{"formula": "GaAl2Bi3", "sg": "P3m1", "xc": "r²SCAN+D3(BJ)", "remark": "doubtful", "density of states within about 0.2 eV of the Fermi level [states/eV per atom]": 0.014}
{"formula": "HfTiB4", "sg": "P6/mmm", "case": "+3.6% strain along the [0001] axis, no transverse cell relaxation", "xc": "PBEsol", "density of states within about 0.2 eV of the Fermi level [states/eV per atom]": 0.118, "energy relative to the unstrained cell [meV/atom]": 15.96, "uniaxial stress, positive in tension [GPa]": 15.38}
{"formula": "LaInPb", "sg": "I41md", "xc": "r²SCAN+rVV10", "density of states within about 0.2 eV of the Fermi level [states/eV per atom]": 0.562}
{"formula": "Zr3TiN4", "sg": "P4/mmm", "case": "biaxially strained by +1.5% in the (001) plane", "xc": "PBE", "density of states within about 0.2 eV of the Fermi level [states/eV per atom]": 0.386, "energy relative to the unstrained cell [meV/atom]": 8.731, "mean in-plane stress, positive in tension [GPa]": 7.665}
{"formula": "Zn4VN4", "sg": "P-43m", "case": "under 10 GPa", "xc": "WC", "density of states within about 0.2 eV of the Fermi level [states/eV per atom]": 0.352, "spin polarisation near the Fermi level [%]": 69.08, "largest spin moment on one atom [μB]": 0.783}
{"formula": "HfTiSSe3", "sg": "P3m1", "case": "+1.5% strain along the [11-20] axis, no transverse cell relaxation", "xc": "PBE+D3(BJ)", "remark": "doubtful", "density of states within about 0.2 eV of the Fermi level [states/eV per atom]": 0.149}
{"formula": "TaNbN2", "sg": "Pmma", "case": "-1% strain applied along the [010] axis", "xc": "vdW-DF", "density of states within about 0.2 eV of the Fermi level [states/eV per atom]": 0.178}
{"formula": "HfTa2MoC4", "sg": "Pmm2", "xc": "LDA", "density of states within about 0.2 eV of the Fermi level [states/eV per atom]": 0.356}
{"formula": "Mo2GaC MAX phase", "sg": "P63/mmc", "case": "+2.4% biaxial strain in the (0001) plane, other dimensions held", "xc": "LDA (VWN)", "density of states within about 0.2 eV of the Fermi level [states/eV per atom]": 0.614}
{"formula": "MnFeCo3Ni3", "sg": "P-4m2", "case": "under 12 GPa", "xc": "LDA", "density of states within about 0.2 eV of the Fermi level [states/eV per atom]": 1.365, "spin polarisation near the Fermi level [%]": 24.31, "largest spin moment on one atom [μB]": 2.288}
{"formula": "NbSSe", "case": "sheet", "xc": "PBEsol", "density of states within about 0.2 eV of the Fermi level [states/eV per atom]": 0.882}
{"formula": "Hf2ZrTiSi4", "sg": "Pmm2", "xc": "r2SCAN", "density of states within about 0.2 eV of the Fermi level [states/eV per atom]": 0.398}
{"formula": "InBNP", "sg": "Cm", "xc": "PBEsol", "density of states within about 0.2 eV of the Fermi level [states/eV per atom]": 0.176}
{"formula": "L12 LiAl3", "case": "+1.5% strain along the [111] axis, no transverse cell relaxation", "xc": "PBE", "density of states within about 0.2 eV of the Fermi level [states/eV per atom]": 0.318, "mean Fermi velocity [10⁵ m/s]": 11.89}
{"formula": "BaCuTiO4", "sg": "I4mm", "case": "under 8 GPa", "xc": "LDA", "remark": "doubtful", "density of states within about 0.2 eV of the Fermi level [states/eV per atom]": 0.092}
{"formula": "W3Ag", "sg": "P2/m", "case": "biaxially strained by +3% in the (010) plane", "xc": "PBE", "density of states within about 0.2 eV of the Fermi level [states/eV per atom]": 0.704, "energy relative to the unstrained cell [meV/atom]": 32.26, "mean in-plane stress, positive in tension [GPa]": 9.985}
{"formula": "MnVP2", "sg": "P-3m1", "xc": "PBE", "density of states within about 0.2 eV of the Fermi level [states/eV per atom]": 0.725, "mean Fermi velocity [10⁵ m/s]": 2.520, "spin polarisation near the Fermi level [%]": -5.27, "largest spin moment on one atom [μB]": 1.742}
{"formula": "TaReS2Te2", "sg": "P3m1", "case": "biaxially strained by +1.5% in the (0001) plane", "xc": "r²SCAN+rVV10", "density of states within about 0.2 eV of the Fermi level [states/eV per atom]": 0.778}
{"formula": "Mn2AlBi3", "sg": "P-6m2", "case": "under 9 GPa", "xc": "LDA", "density of states within about 0.2 eV of the Fermi level [states/eV per atom]": 1.011, "spin polarisation near the Fermi level [%]": -57.04, "largest spin moment on one atom [μB]": 2.488}
{"formula": "CdSnPBi", "sg": "R3m", "case": "using the CdSnPSb cell parameters", "xc": "PBEsol", "remark": "doubtful", "density of states within about 0.2 eV of the Fermi level [states/eV per atom]": 0.056}
{"formula": "PdNi3GeSi3", "sg": "Pm", "case": "+2% strain along the [010] axis, no transverse cell relaxation", "xc": "PBE", "density of states within about 0.2 eV of the Fermi level [states/eV per atom]": 0.337, "energy relative to the unstrained cell [meV/atom]": 2.704, "uniaxial stress, positive in tension [GPa]": 3.286}
{"formula": "AgNiF4", "sg": "Cmmm", "xc": "PBE+U", "remark": "doubtful", "density of states within about 0.2 eV of the Fermi level [states/eV per atom]": 0.433, "spin polarisation near the Fermi level [%]": 97.62}
{"formula": "Sc2ZrAs2Se2", "sg": "Pmmm", "case": "biaxially strained by +4.5% in the (010) plane", "xc": "LDA", "density of states within about 0.2 eV of the Fermi level [states/eV per atom]": 0.469}
{"formula": "CdZn9", "sg": "Amm2", "case": "under 5 GPa", "xc": "r2SCAN", "density of states within about 0.2 eV of the Fermi level [states/eV per atom]": 0.183}